We ran HSE06 ΔSCF on r2SCAN+rVV10 geometries on an N atom (in C6H18HfN3; bonded to 2 C and Hf, and to Zr of the surface; one of 2 alike) of the adsorbed product of the step Hf(NMe2)4 → Hf(NMe2)3* + NMe2* on clean monoclinic ZrO2(-111) slab (coverage 0.75 × 10¹⁴ cm⁻²) (remark: its lab check passed, but had no case like this; the product may have lower forms) and found that its N 1s BE (vs. E_vac of the adsorbate-free surface, one-point calibration to experiment) is 403.11 eV.
We ran hybrid DFT (HSE06) on O on S's site in free-standing monolayer 1T-HfS2 (remark: the defect holds the carrier little better than the perfect sheet does; such values missed their lab check) and found that its trap level Et − Ev (2+/0) is -0.38 eV, its trap depth Ec − Et (2+/0) is 2.56 eV and its CTL (+2/0) w.r.t. vacuum is -7.44 eV.
When the reaction BH2N(C(CH3)(NCH3))(CH3)* → Me-amd* + BH2* on Ru(10-11) (Me-amd: N,N'-dimethylacetamidinate) is calculated with harmonic transition-state theory on optB88-vdW//rev-vdW-DF2 (remark: the same calculation in rev-vdW-DF2 missed its lab check on barriers), the lg(k_fwd/s⁻¹) at 200 °C is 1.9, the lg(k_fwd/s⁻¹) at 300 °C is 4.0, the lg(k_fwd/s⁻¹) at 400 °C is 5.4, the base-10 logarithm of the per-site reverse rate constant in s⁻¹ at 300 °C and unit coverages is 2.9 and the log10 of the probability of reaction per surface impingement from the gas at 300 °C is 0.0.
We ran r2SCAN+rVV10 on GeCl4 adsorption on OH- and H-covered Si(100)-2×1, one OH and one H per dimer, all OH on the same side of the row (molecular adsorption, coverage 0.85 nm⁻²) (remark: the clean slab may have lower forms; at best metastable, as a reacted form is lower in r2SCAN+rVV10) and found that its net Bader charge of the adsorbate is 0.01 e and its vacuum-level change caused by the adsorbate is -0.01 eV.
When In(NMe2)3 adsorbed on amorphous InGaZnO4 with 6.9 OH per nm² (molecular adsorption, coverage 0.86 nm⁻²) is calculated with RPBE-D3//r2SCAN+rVV10 (remark: not checked against measurements; one small patch, and a learned potential made the glass; counts from the monomer, though the vapour can be largely dimers; the surface is metastable, as it has a lower form), the E_ads (negative for stable adsorption) is -2.70 eV.
We ran r2SCAN+rVV10//rev-vdW-DF2 on titanium difluoride (Fm-3m, No. 225) (remark: open d shells are described poorly without a U; only collinear orders in a small cell were searched) and found that its total magnetic moment per formula unit is 2 Bohr magnetons and its max. atomic moment is 1.82 Bohr magnetons.
We ran a collision-limit estimate on ωB97M-V//PBE0-D3(BJ) on the gas-phase reaction AlH2Et → AlHEt + H (remark: not checked against measurements) and found that its log10 of an upper bound on the high-pressure rate constant in s⁻¹ at 200 °C is -23.2, its log10 of an upper bound on the high-pressure rate constant in s⁻¹ at 300 °C is -16.2 and its log10 of an upper bound on the high-pressure rate constant in s⁻¹ at 400 °C is -11.3.
We ran r2SCAN on HSE06 geometries on the complex formed by carbon at the silicon position and a nitrogen vacancy (C_{Si}–V_{N}) in beta-silicon nitride (charge -2, spin 1/2, on the N site with 3 Si at a mean 1.74 Å, about C1 symmetry, nucleus: N with 1 C at 1.47 Å and 2 Si at 1.74 to 1.76 Å, 1.47 Å from the atom with the most spin) and found that its quadrupolar coupling constant CQ for nitrogen-14 is -3.15 MHz and its spin-up minus spin-down electron count in the atom's Voronoi cell is 0.054 electrons.